Computed values

- Pd3NiSn2Sb6 [R-3, #148], (10-10) biaxial strain, ε = +0.5%: BEEF-vdW electronic density of states near the Fermi level (within about 0.4 eV) 0.438 states/eV per atom
- TaV2Mo3 [I4/mmm, #139]: PET-MAD-S 1.6 (machine-learned potential) volume per atom 15.4 Å³/atom
- Cd5BeS3Te3 [Cm], -3.6% biaxial strain in the (001) plane: DFT-LDA computed lowest direct bandgap 0.455 eV
- CsMg3CdAs3 [Pmm2]: WC (remark: doubtful) effective mass of electrons 0.14 mₑ
- Cu3Sn [I4/mmm, #139]: r²SCAN+SOC electronic density of states near the Fermi level (within about 0.2 eV) 0.227 states/eV per atom, Fermi-surface average of v_F 9.956 10⁵ m/s
- C4H12F2CuN20 [P4nc]: r²SCAN+D3(BJ) enthalpy of formation -0.14 eV per atom
- In2Al3AsP4 [R3m, #160], (0001) biaxial strain, ε = +1.6%: HSE06 hybrid DFT unit-cell edge length a 4.077 Å, lattice parameter c 48.98 Å, crystal density 3.599 g/cm^3, ⟨d_NN⟩ 2.434 Å, shortest In nearest-neighbour distance 2.523 Å, distance from indium to the furthest atom in its first coordination sphere 2.569 Å
- AgCuBrI [P3m1, #156]: DFT (PBEsol) (remark: without LO-TO splitting) highest phonon wavenumber at q = 0 (without LO–TO splitting) 161 cm^-1